DFT results

tetragonal ordered Ba$_{0.25}$Ca$_{0.75}$Mg (space group P4/mmm, #123)
functional: DFT (r2SCAN)
wavelength at the reflectance minimum: 390 nm
minimum reflectance of the dip: 54 %

tetragonal ScAg$_2$In$_4$ (space group P4/mmm, #123)
functional: DFT (r2SCAN)
wavelength at the reflectance minimum: 480 nm
minimum reflectance of the dip: 58 %

tetragonal Sc$_3$AgAu$_2$ (space group P4/mmm, #123)
functional: DFT (r2SCAN)
wavelength at the reflectance minimum: 520 nm
minimum reflectance of the dip: 25 %

trigonal Hf$_4$Al$_2$CN (space group P$\bar{3}$m1, #164)
functional: DFT (r2SCAN)
wavelength at the reflectance minimum: 570 nm
minimum reflectance of the dip: 44 %

monoclinic ordered LaSn$_{0.5}$Ge$_{0.5}$ (space group P2$_1$/m, #11)
functional: DFT (r2SCAN)
wavelength at the reflectance minimum: 480 nm
minimum reflectance of the dip: 44 %

tetragonal Mg$_4$CuIn$_3$ (space group P4/mmm, #123)
functional: DFT (r2SCAN)
wavelength at the reflectance minimum: 440 nm
minimum reflectance of the dip: 75 %

tetragonal CaAu$_2$Ge$_2$ (space group I4/mmm, #139)
functional: DFT (r2SCAN)
wavelength at the reflectance minimum: 630 nm
minimum reflectance of the dip: 40 %

CuCr2PuO8 (space group Cmmm)
functional: r2SCAN+U
wavelength at the reflectance minimum: 670 nm
minimum reflectance of the dip: 23 %

TiZnSn (space group Cmmm)
functional: DFT (r2SCAN)
wavelength at the reflectance minimum: 400 nm
minimum reflectance of the dip: 44 %

monoclinic LiZr$_5$P$_6$ (space group C2/m, #12)
functional: DFT (r2SCAN)
wavelength at the reflectance minimum: 670 nm
minimum reflectance of the dip: 37 %

tetragonal Cu$_2$Sb (space group P4/nmm, #129)
functional: DFT (r2SCAN)
wavelength at the reflectance minimum: 630 nm
minimum reflectance of the dip: 41 %

orthorhombic Ca$_2$SnN (space group Cmcm, #63)
functional: DFT (r2SCAN)
wavelength at the reflectance minimum: 430 nm
minimum reflectance of the dip: 37 %

tetragonal ZrMoN (space group P4/nmm, #129)
functional: DFT (r2SCAN)
wavelength at the reflectance minimum: 570 nm
minimum reflectance of the dip: 40 %

Ti3RhN (space group Cmcm)
functional: DFT (r2SCAN)
wavelength at the reflectance minimum: 440 nm
minimum reflectance of the dip: 46 %

tetragonal ordered Sr$_{4.5}$Ca$_{0.5}$Si$_3$ (space group I4/m, #87)
functional: DFT (r2SCAN)
wavelength at the reflectance minimum: 700 nm
minimum reflectance of the dip: 37 %

orthorhombic Y$_6$Pd$_5$Sn (space group Cmmm, #65)
functional: DFT (r2SCAN)
wavelength at the reflectance minimum: 430 nm
minimum reflectance of the dip: 28 %

CuPd3Se6 (space group R3)
functional: DFT (r2SCAN)
wavelength at the reflectance minimum: 620 nm
minimum reflectance of the dip: 59 %

orthorhombic CaAuCdIn (space group Cmc2$_1$, #36)
functional: DFT (r2SCAN)
wavelength at the reflectance minimum: 630 nm
minimum reflectance of the dip: 53 %

orthorhombic NbRh$_2$ (space group Pnma, #62)
functional: DFT (r2SCAN)
wavelength at the reflectance minimum: 610 nm
minimum reflectance of the dip: 58 %

ThAsS (space group P4/nmm)
functional: DFT (r2SCAN)
wavelength at the reflectance minimum: 520 nm
minimum reflectance of the dip: 27 %

tetragonal NiPtO$_4$ (space group I4$_1$md, #109)
functional: r2SCAN+U
wavelength at the reflectance minimum: 520 nm
minimum reflectance of the dip: 19 %

monoclinic K(NH$_3$)$_2$S (space group C2/c, #15)
functional: r2SCAN+rVV10
wavelength at the reflectance minimum: 500 nm
minimum reflectance of the dip: 5 %

cubic Sr$_2$TaNbO$_6$ (space group Fm$\bar{3}$m, #225)
functional: DFT (r2SCAN)
wavelength at the reflectance minimum: 420 nm
minimum reflectance of the dip: 2 %

rhombohedral Ba$_2$MgRh (space group R3m, #160)
functional: r2SCAN+rVV10
wavelength at the reflectance minimum: 610 nm
minimum reflectance of the dip: 46 %